Simulation summary

rocksalt NbC (Fm-3m), Al_Nb, 1 in 27 by GGA-PBEsol (remark: doubtful) => substitution energy E_sub 1.74 eV
LaPdGa2Al4 (P4/mmm), Cu_Pd, 1 in 4 by GGA-PBEsol => substitution energy E_sub 1.73 eV
Sr2Rh4BiSb3 (C222), Cd substituting for Sb (5-fold site), 1 in 9 by r²SCAN => substitution energy E_sub 1.42 eV
powellite (CaMoO4), Si_O, 1 in 16 by GGA-PBEsol (remark: doubtful: the cell isn't fully relaxed) => substitution energy E_sub 6.78 eV
wurtzite CdS (P6_3mc), Sn_Cd, 1 in 24 by r²SCAN+D3(BJ)-ATM => substitution energy E_sub 1.61 eV
ordered Si0.5Ge0.5 (P3m1), S_Ge (site 1 of 3), 1 in 12 by GGA-PBEsol => substitution energy E_sub 0.74 eV
URh2Ge2 (Cmme), Sn_Ge (5-fold site), 1 in 12 by LDA (remark: not the ground state; doubtful: it includes the strain energy of another functional's geometry) => substitution energy E_sub 0.92 eV
MgRhPdZn (F-43m), Ca substituting for Mg, 1 in 8 by BEEF-vdW (remark: doubtful) => substitution energy E_sub 0.72 eV